transition-state theory on optB88-vdW//r²SCAN+rVV10 predicts that the reaction Mo(CO)6 → Mo(CO)5* + CO at a full inhibitor layer of 1,3-dimethylimidazol-2-ylidene (bound by IMe → IMe*; 0.9 per nm²) on a-Al2O3 (7.2 OH/nm²) (1.11 nm² cell, gas at 10 Pa) (remark: not checked against measurements; one patch of a glass that a learned potential made; the slab has a lower form; with estimated vibrations) has an Arrhenius activation energy referenced to the adsorbed state at 250 °C of 1.01 eV, a base-10 logarithm of the unimolecular rate constant from the adsorbed state in s⁻¹ at 250 °C of 2.8, a lg(k_rev/s⁻¹), T = 250 °C of 6.9 and a lg of the reactive collision probability at the surface at 250 °C of -5.0.

transition-state theory on HSE06-D3(BJ)//r²SCAN+rVV10 gives the reaction O-H* + Hf(NMe2)4 → O-Hf(NMe2)3* + HNMe2 (Hf(NMe2)4 = tetrakis(dimethylamido)hafnium) at a full inhibitor layer of (diethylamino)trimethylsilane (bound by SiMe3(NEt2) + H* → SiC3H9* + C4H11N; 2.5 per nm²) on a-HfO2 (6.7 OH/nm²) (1.19 nm² cell, gas at 10 Pa) (remark: not checked against measurements; one patch of a glass that a learned potential made; the top may be a constrained point on the way into the layer; with estimated vibrations) an Arrhenius activation energy referenced to the adsorbed state at 250 °C of 1.61 eV, a base-10 logarithm of the unimolecular rate constant from the adsorbed state in s⁻¹ at 250 °C of -5.6 and a lg of the reactive collision probability at the surface at 250 °C of -16.1.

transition-state theory on rev-vdW-DF2//r²SCAN+rVV10 predicts that the reaction AsH3 → AsH2* + H* (with the H going to the surface's O, opening one of the surface's Si-O bonds) on a-SiO2 (4.1 OH/nm²) (1.45 nm² cell, gas at 10 Pa) (remark: this method missed its lab check on sticking probabilities; one patch of a glass that a learned potential made; the slab has a lower form) has an Arrhenius activation energy referenced to the adsorbed state at 250 °C of 2.11 eV, a base-10 logarithm of the unimolecular rate constant from the adsorbed state in s⁻¹ at 250 °C of -8.3, a lg(k_rev/s⁻¹), T = 250 °C of 3.1 and a log10 of the site-normalized forward reaction rate in s⁻¹ at 250 °C, treating the reaction as irreversible of -15.8.

transition-state theory on rev-vdW-DF2//r²SCAN+rVV10 gives the reaction N-H* + MoCl5 → N-MoCl4* + HCl at a full inhibitor layer of CF3COOH (bound by CF3COOH + NH2* → C2O2F3* + NH3; 3.4 per nm²), less one molecule per cell, on amorphous Si3N4 with surface densities of 4.3 NH2 and 4.3 NH per nm² (1.16 nm² cell, gas at 10 Pa) (remark: not checked against measurements; its edge-sharing tetrahedra may be unusually reactive; one patch of a glass that a learned potential made; the slab has a lower form; with estimated vibrations) an Arrhenius activation energy referenced to the adsorbed state at 400 °C of 1.26 eV, a base-10 logarithm of the unimolecular rate constant from the adsorbed state in s⁻¹ at 400 °C of 3.8, a lg(k_rev/s⁻¹), T = 400 °C of 12.3 and a lg of the reactive collision probability at the surface at 400 °C of -7.8.